DFT results

CuSe2O5 (P-1, no. 2), Cu-site Fe, substituted fraction x = 1/4 by rev-vdW-DF2 => lattice constant a 4.876 Å, lattice constant b 6.564 Å, lattice constant c 8.026 Å, mean distance from the doped site to its 4 nearest neighbours 1.984 Å, change in volume per atom -0.703 %
MgCaO4 (P21/c, no. 14), neutral missing Mg atom, 24-atom supercell, elemental reference states by MACE-MPA-0 (machine-learned potential) => formation energy 6.6 eV
SiO2 (Cc), (010) surface, 13.1 Å film by PBEsol => ionization energy 6.5 eV; vs measured: SiO2 (amorphous): ionisation energy = 9.4 eV
InTi2C MAX phase by r2SCAN+SOC => density of states within about 0.4 eV of the Fermi level 0.341 states/eV per atom